r²SCAN+rVV10 run on Pu4S8Sr (space group C2/m) finished: formation energy = -1.95 eV/atom